## PbFCl-type PrOCl, at 300 K
r²SCAN results
lattice thermal conductivity: 5.9 W/m·K
κ_L (isotopically pure): 5.9 W/m·K
lattice thermal conductivity at a grain size of 100 nm: 4.6 W/m·K
lattice thermal diffusivity: 3.1 mm²/s
isochoric heat capacity per unit volume: 1.90 MJ/(m³ K)
heat-capacity-weighted anharmonic linewidth (% of frequency): 2.0

## B8O (#6), at 300 K
r²SCAN results
a-axis lattice thermal conductivity: 120 W/m·K
κ_L along b: 110 W/m·K
c-axis lattice thermal conductivity: 110 W/m·K

## DyCrO3 (#62), at 600 K
r2SCAN+U results
lattice thermal conductivity: 4.4 W/m·K
κ_L (isotopically pure): 4.5 W/m·K
lattice thermal conductivity at a grain size of 100 nm: 3.2 W/m·K
lattice thermal diffusivity: 1.3 mm²/s
isochoric heat capacity per unit volume: 3.52 MJ/(m³ K)
heat-capacity-weighted anharmonic linewidth (% of frequency): 3.1

## Rb3KNa2Bi2 (#156), at 300 K
r2SCAN+rVV10 results
a-axis lattice thermal conductivity: 0.89 W/m·K
κ_L along b: 0.89 W/m·K
c-axis lattice thermal conductivity: 0.60 W/m·K